1. rhombohedral Sb$_2$Se$_2$Te (R$\bar{3}$m, No. 166): HSE03 computed VBM–CBM gap 0.6 eV
2. monoclinic InZnAs$_2$ (P2/m, No. 10), on the lattice of InAuAs2: HSE03 computed VBM–CBM gap 0.0 eV
3. rhombohedral Ca$_2$SbI (R$\bar{3}$m, No. 166): HSEsol computed VBM–CBM gap 1.7 eV
4. rhombohedral Cd$_6$S$_5$Se (R3m, No. 160): DD-PBE0 computed VBM–CBM gap 1.9 eV
5. hexagonal CaCu$_2$Au$_3$ (P6/mmm, No. 191): HISS computed VBM–CBM gap 0.0 eV
6. PtAu (P4/nmm): HSE06 computed VBM–CBM gap 0.0 eV [experiment: Au0.5Pt0.5 (alloy): band gap 0 eV (metallic, no gap)]
7. LaAuZn2Sn (I4mm): HSE06 computed VBM–CBM gap 0.0 eV
8. ordered Ag2TiSe0.5S0.5Te2 (#8): HSE06 computed VBM–CBM gap 0.9 eV
9. trigonal Nb$_2$C (P$\bar{3}$m1, No. 164), +2.4% biaxial strain in the (10-10) plane: HSE06 computed VBM–CBM gap 0.0 eV [experiment: unstrained NbC0.5 (alloy, orthorhombic): band gap 0 eV (a metal, no gap)]
10. cubic perovskite KTaO$_3$, +2.4% shear strain between [110] and [001]: r2SCAN0 computed VBM–CBM gap 4.5 eV [experiment: unstrained KTaO3 (perovskite, Pm-3m): band gap 3.5 eV]
11. FeB-type HfSi (Pnma), +1.12% shear strain between [010] and [100]: HSE12s computed VBM–CBM gap 0.0 eV
12. orthorhombic ZrAu (Cmcm, No. 63), on the lattice of ZrRh: HSE06 computed VBM–CBM gap 0.0 eV
13. tetragonal Sc$_3$InN$_4$ (I4/mmm, No. 139), -2% uniaxial strain along [001]: PBEsol computed VBM–CBM gap 0.5 eV
14. zinc-blende InP: HSEsol computed VBM–CBM gap 1.5 eV [experiment: band gap 1.35 eV (sphalerite, at Γ)]
15. tetragonal Al$_4$As$_2$PSb (I$\bar{4}$, No. 82), on the lattice of Ga4As2PSb: r2SCAN computed VBM–CBM gap 1.4 eV
16. tetragonal RbAgZnO$_2$ (I4mm, No. 107): HISS computed VBM–CBM gap 1.7 eV